gas-phase electron-impact dissociative ionization e + TiCl<sub>3</sub>(NH<sub>3</sub>) → TiCl<sub>3</sub>⁺ + NH<sub>3</sub> + 2e by ωB97M-V//ωB97X-D3(BJ) (remark: not checked against measurements) -> thermochemical threshold energy at 0 K 10.46 eV
AbA CbC-stacked heterobilayer of Janus H-WSTe (Te-W-S from bottom to top) on MoSe<sub>2</sub>, stacking notation starts at the bottom, capitals mark anions, common in-plane lattice imposed on the layers by r2SCAN+rVV10 (remark: not checked against measurements) -> energy relative to AbA BaB stacking 33.35 meV per unit cell, interlayer spacing between the facing atomic planes 3.610 Å, electrostatic potential step (vacuum above minus below) -1306.8 mV, interlayer shear mode of rigid layers 8.4 cm-1, interlayer breathing mode of rigid layers 24.4 cm-1, electron transfer from the lower layer to the upper -5.19 ×10¹² cm⁻²
Rh (rhodium) (Fm-3m), vacancy-mediated Al diffusion, occupying the Rh lattice site, associated with a missing Rh atom by RPBE on r2SCAN geometries (remark: not checked against measurements) -> migration barrier (in all three dimensions) 1.50 eV, top of the highest hop in which the guest moves (above the lowest guest-vacancy pair) 0.70 eV, solute-vacancy binding energy (positive if they attract) 0.04 eV
sapphire (alumina), point defect Os<sub>Al</sub>, total magnetization (μB): 1 for q = 0, 0 for q = -1 by r2SCAN meta-GGA -> mass-weighted displacement ΔQ between the charge states (0/-1) 1.29 amu^½ Å, largest displacement of an atom between the charge states (0/-1) 0.08 Å
Al(CH3)2F adsorbed on Al-terminated RuAl(100) by detailed balance with unit sticking on RPBE//rev-vdW-DF2 (remark: the same calculation in rev-vdW-DF2 missed its lab check on binding energies) -> log10 of the desorption rate constant in s⁻¹ (200 °C) 7.6, log10 of the desorption rate constant in s⁻¹ (300 °C) 9.5, log10 of the desorption rate constant in s⁻¹ (400 °C) 10.8
Cl-terminated Si<sub>0.5</sub>Ge<sub>0.5</sub>(100)-(2×1) with one Cl per dimer atom, etch step (*GeCl)(*Si)2SiCl + HCl(g) → (*Si)2SiCl2 + *GeHCl (HCl breaking the Si-Ge dimer bond), attack on the 2.47 Å bond of Si, initial distances to Cl, Si, Si and Ge of 2.05, 2.34, 2.36 and 2.47 Å respectively, 1.22 nm² slab cell by transition-state theory on HSE06-D3(BJ)//r2SCAN+rVV10 (remark: r2SCAN+rVV10 missed its lab check on barriers; one random arrangement of the alloy) -> log10 of the rate of crossing the barrier in s⁻¹ (from the gas at 1 Torr, per free site, 25 °C) -23.2, log10 of the rate of crossing the barrier in s⁻¹ (from the gas at 1 Torr, per free site, 250 °C) -12.0, log10 of the rate of crossing the barrier in s⁻¹ (from the gas at 1 Torr, per free site, 600 °C) -5.8, log10 of the rate constant of crossing the barrier in s⁻¹ (from the adsorbed state, 25 °C) -16.8, log10 of the rate constant of crossing the barrier in s⁻¹ (from the adsorbed state, 250 °C) -4.6
hydroxylated m-HfO<sub>2</sub>(-111) (2.3 terminal OH and 2.3 μ-OH per nm²), band of the O-H stretch of hydrogen-bonded OH bonded to two Hf (2 modes per cell) at the reacting site before the step O-H* + WF6 → O-WF5* + HF, 1.3 nm² per periodic cell by DFT (PBEsol) -> mean length of the stretching bonds 1.030 Å
bare TiN(100), reaction Mo(NtBu)2(NMe2)2 → Mo(NtBu)2(NMe2)* + NMe2* (Mo(NtBu)2(NMe2)2 = bis(tert-butylimido)bis(dimethylamido)molybdenum) at a full inhibitor layer of aniline (bound by aniline → C6H6N* + ½ H2; 4.5 per nm²), 1.78 nm² cell by rev-vdW-DF2//r2SCAN+rVV10 (remark: not checked against measurements; from a constrained structure, not a true saddle; its electronic state is in doubt) -> activation barrier (from the adsorbed state) 5.78 eV
bare NiAl(110), O atom (in OH; bonded to H, and to 2 Al and Ni of the surface; one of 2 alike) of reacted H2O2 (split into 2 × OH (on Al and Ni)), coverage 1.08 per nm² by RPBE ΔSCF on r2SCAN+rVV10 geometries (remark: not checked against measurements; other products may be lower) -> core-level O 1s binding-energy shift (relative to O bonded to H and O in gaseous H2O2, after adding the adsorbate-free surface's work function) -3.67 eV
amorphous In2O3, In atom (bonded to 5 O; 3.13 Å from the defect) at an O vacancy (charge 0; the missing O was bonded to 3 In; nearest metals In at 1.9 Å, In at 2.4 Å, In at 3.1 Å, In at 3.7 Å and In at 3.8 Å) by LAK on r2SCAN geometries (remark: such values missed their lab check, which had only other elements; a learned potential made the glass; the structure isn't a minimum in HSE06; it may ionize in a larger cell; includes a lasting rearrangement of the glass) -> quadrupole coupling C_Q of ¹¹⁵In 322 MHz
α-Si3N4 (P31c), Ta on Si's site, on the 6c site with 4 N neighbours at a mean 1.74 Å by DD-RSH-CAM (remark: spin-orbit coupling matters here, and is left out; less sure for a partly filled d or f shell; a charge may not be stable; an unsure finite-size correction; the carriers may be the host's own; this method missed its lab check) -> transition level above valence band (-4/-5) 7.17 eV, transition level below conduction band (-4/-5) 0.08 eV
aqueous oxidation of the Si-H bond of SiH-H on an edge of a ten-atom cage cut from silicon and capped with H, as on a (100) face (a cluster model of silicon) by H2O2, 3 additional explicit water molecules, 1 M etchant, stepwise oxidation by PBE0-D3(BJ)/SMD//B3LYP-D4 (remark: this method missed its lab check; in ωB97M-V/SMD it lies below a neighboring minimum, so is no barrier from that side) -> Gibbs energy of the first transition state relative to the separated reactants (Si-O forms and 2 H transfers, 25 °C) 93.7 kJ/mol
In-Ga-Zn oxide (amorphous, 2:1:2 metal atomic ratio), Zn atom (bonded to 5 O at 1.91 to 2.34 Å), pristine structure from quench run 3 by HSE06 on r2SCAN geometries (remark: such values missed their lab check; a learned potential made the glass) -> quadrupole coupling C_Q of ⁶⁷Zn -24.9 MHz
the gas-phase dissociative ionization e⁻ + Me2S → CH3SCH2 + H⁺ + 2 e⁻, parent molecule: dimethyl sulfide by ωB97M-V//ωB97X-D3(BJ) (remark: not checked against measurements) -> thermochemical threshold energy at 0 K 17.40 eV
amorphous Ta<sub>2</sub>O<sub>5</sub> surface with an OH density of 4.7 nm⁻², reaction O-H* + Si(nPr)(OMe)3 → O-Si(nPr)(OMe)2* + MeOH (Si(nPr)(OMe)3 = trimethoxy(propyl)silane), in-plane cell area 1.27 nm² by r2SCAN+rVV10 (remark: one patch of a glass that a learned potential made; the saddle may be that of another motion; the slab has a lower form) -> H-O distance at the transition state (a bond that the reaction forms) 1.05 Å, Si-O distance at the transition state (a bond that the reaction forms) 1.84 Å, O-H distance at the transition state (a bond that the reaction breaks) 1.42 Å, Si-O distance at the transition state (a bond that the reaction breaks) 1.90 Å, lower bound on the transition state's imaginary frequency 43 cm-1, zero-point correction to the transition-state energy (relative to the separated reactants) 0.05 eV
SiO<sub>2</sub>(101) surface in the α-cristobalite phase with a silanol number of 4.9 OH/nm² (single silanols), etch step (*O)3TiF + HCl(g) → (*O)2TiClF···*OH (HCl adding across the Ti-O back bond; Ti in place of the reacting Si atom), A<sub>cell</sub> = 1.63 nm² by HSE06-D3(BJ)//r2SCAN+rVV10 with a ωB97M-V cluster correction (remark: r2SCAN+rVV10 missed its lab check on barriers) -> activation barrier (from the adsorbed state) 0.73 eV, transition-state energy (relative to the separated reactants) 0.25 eV, reverse barrier 0.57 eV
gaseous W(N2), name: (dinitrogen)tungsten by ωB97M-V//ωB97X-D3(BJ) (remark: a ground state's spin is unsure) -> electronic energy of the septet relative to the quintet 0.31 eV
YAG garnet, point defect Ni<sub>Al</sub>, Wyckoff 16a site, 6-fold coordinated by O, mean neighbour distance 1.92 Å by DD-RSH-CAM -> distance from the Ni atom to its nearest neighbour, O (charge +1) 1.91 Å, displacement of the Ni atom from the lattice site (charge +1) 0.00 Å, distance from the Ni atom to its nearest neighbour, O (charge 0) 1.97 Å, displacement of the Ni atom from the lattice site (charge 0) 0.00 Å, distance from the Ni atom to its nearest neighbour, O (charge -1) 2.07 Å, displacement of the Ni atom from the lattice site (charge -1) 0.00 Å
perovskite-structured BaTiO<sub>3</sub>, (111) film at +2% biaxial strain, space group Cm, pseudocubic axes a ≤ b ≤ c by DFT-LDA (remark: the same calculation in PBEsol on the r2SCAN+rVV10 structure missed its lab check) -> optical permittivity along a 5.92, optical permittivity along b 5.93, optical permittivity along c 5.94
formation of [VOF<sub>3</sub>(H<sub>2</sub>O)<sub>2</sub>] and H<sub>2</sub>O from [VOF<sub>2</sub>(OH)(H<sub>2</sub>O)<sub>2</sub>] and HF in aqueous solution by PBE0-D3(BJ)/SMD//B3LYP-D4 with no outer waters (remark: not checked against measurements, and ωB97M-V/SMD's mean absolute error on binding constants is 8.1 log units) -> log10 of the equilibrium constant at 25 °C 3.9
intermediate in the aqueous cleavage of the Si-Br bond of Si(SiH3)3-Br (a cluster model of silicon after a halogen's etch) by HO2⁻ (keeping its O-O bond), 3 further explicit waters, etchant at 1 mol/L, associative path; at this point: adduct by B3LYP-D4/C-PCM -> Si-Br distance (bond to the leaving group) 2.811 Å, Si-O distance (new bond) 1.860 Å, angle between the new bond and the bond to the leaving group 178 degrees
ZnInGaO<sub>4</sub> (indium gallium zinc oxide) (R3m), point defect B<sub>Ga</sub>, chemically ordered cell, 1E20 defects/cc, each of charge +2, B relaxes away from the substitutional site, carrier scattering of phonons omitted, direction-averaged by r2SCAN + T-matrix and Boltzmann transport (remark: this method missed its lab check on dopants that give free carriers; the defect's scattering is probably a little low; the real, disordered material conducts heat much less well) -> lattice thermal conductivity at 300 K (with only the defect's force-constant change) 16.1 W/(m K)
parallel bilayer of PtSe2 sliding from AbC AbC to AbC BcA stacking, stacking listed bottom to top, anions in uppercase by rev-vdW-DF2 (remark: not checked against measurements) -> lattice constant (fixed at the lone layer's) 3.713 Å
amorphous In-Zn oxide (In:Zn = 1:1), O atom (bonded to 3 In and 1 Zn; 2.43 Å from the defect) at an O vacancy holding one H (charge +1; as H on metal; the missing O was bonded to 3 In and 1 Zn; nearest metals In at 2.0 Å, In at 2.3 Å, In at 2.5 Å, Zn at 2.6 Å and Zn at 2.6 Å) by r2SCAN meta-GGA (remark: not checked against measurements; a learned potential made the glass; without the cell's charged background, about 0.2 eV higher per unit of positive charge; with the core hole its sign may differ) -> initial-state O 1s binding-energy shift (relative to its element's mean in the defect-free film) 0.27 eV, initial-state O 1s binding-energy shift (relative to the same atom without the defect) 0.17 eV